Simulation summary

Calculations on a surface Zr atom (bonded to 6 O, and to C of the adsorbate; 1.1 Å below the adsorbate-free surface's top heavy atom) beside intact adsorbed CO on clean monoclinic ZrO$_{2}$($\bar{1}$11) surface (coverage 0.75 per nm²) with PBEsol ΔSCF on r2SCAN+rVV10 geometries (remark: its lab check passed, but had no case like this; less sure for a transition metal in a compound) yield a core-level Zr 3d5/2 binding-energy shift (relative to the substrate's own line) of 0.17 eV.